First-principles data

With r²SCAN-D4//ωB97X-D3(BJ), we obtain for the gas-phase ion-pair formation e⁻ + ZrCl3(NMe2) → ZrCl3⁻ + NMe2⁺ + e⁻ (remark: not checked against measurements; a ground state's spin is unsure; the ion is taken intact, though it has a lower isomer) a minimum energy thermochemically required for the reaction at 0 K of 11.02 eV. Calculations on the MoOFCl⁺ + O + 2e⁻ channel in electron ionization of gaseous MoO2FCl with ωB97M-V//ωB97X-D3(BJ) (remark: not checked against measurements) yield a minimum energy thermochemically required for the reaction at 0 K of 15.37 eV.